orthorhombic TiRuNiZn intermetallic (space group Pmmm) / PBEsol+DMFT / largest long-lived d-shell local moment in the paramagnetic state 0.088 Bohr magnetons / largest instantaneous d-electron local moment 1.592 Bohr magnetons / mass enhancement m*/m 1.169
TaZnSi2 (space group P4/mmm) / DFT-PBEsol / ΔH$_{f}$ 0.02 eV atom⁻¹
monoclinic Cd$_{2}$Hg$_{4}$SOTe$_{4}$ (space group C2) / DFT (LDA) / computed band gap E$_{g}$ 0.00 eV
Na2InI3 (space group Immm) / DFT-PBEsol / bulk elastic modulus 17 GPa
monoclinic V$_{8}$NiPd$_{2}$Pt intermetallic (space group C2/m) / DFT-r2SCAN / crystal density 9.020 g cm⁻³ / mean distance to the closest neighbouring atom 2.572 Å / a-axis lattice constant 8.015 Å / b-axis length 6.702 Å / cell parameter along the c axis 6.319 Å / cell angle beta (conventional cell) 108.5 °
MoPt2-type WPt$_{2}$, (001)-plane biaxial strain: +3%, cell clamped out of plane / HSE12 / computed band gap E$_{g}$ 0.00 eV
trigonal zirconium cobalt phosphide ZrCo$_{2}$P$_{2}$ (space group P$\bar{3}$m1), +1% uniaxial deformation along [11$\bar{2}$0] / DFT-PBEsol (remark: without LO-TO splitting) / top zone-centre optical mode 415 cm⁻¹
MgSe (space group R3m), -1.6% uniaxial strain along [1-100] / DFT-r2SCAN / lowest zone-centre optic mode frequency (negative when imaginary) 51.14 cm⁻¹ / orientation-averaged phonon thermal conductivity at 300 K 20.54 W/(m K) / κ$_{lat}$ ⊥ c at 300 K 21.09 W/(m K) / κ$_{ph}$ ∥ c at 300 K 19.45 W/(m K) / direction-averaged lattice contribution to the thermal conductivity at 300 K with every element isotopically pure 22.62 W/(m K)
monoclinic diyttrium triselenide (Y$_{2}$Se$_{3}$) (space group P2$_{1}$/m) / DFT-PBEsol / ΔH$_{f}$ -1.87 eV atom⁻¹
monoclinic P$_{2}$SSe$_{2}$ (space group C2/m) / DFT (LDA) / average volume per atom 19.6 Å^3/atom
tetragonal Rh$_{3}$NiAl$_{4}$ intermetallic (space group P4/mmm) / DFT-r2SCAN / average volume per atom 12.9 Å^3/atom
trigonal GaAl$_{2}$BP$_{4}$ (space group P3m1) / DFT-HSE06 / computed band gap E$_{g}$ 1.57 eV